| Formula | Case | Theory | Remark | Mean Si 2p chemical shift (initial state) from the average binding energy in the bulk-like Si region [eV] | Minimum initial-state ΔBE(Si 2p) vs. mean line in the Si interior [eV] | Highest initial-state Si 2p XPS chemical shift from the mean peak position inside the silicon [eV] |
|---|---|---|---|---|---|---|
| film of HfO₂ on nitrided-SiO₂/Si(001) | model's 2 Si atoms bonded to two Si, one H and one O in the Si in a stack | PBEsol on HSE06 geometries | atoms' shifts narrowly missed their lab check; one small model of the interface; the frozen core made Si's shifts 12% too large in test molecules | 0.43 | 0.36 | 0.50 |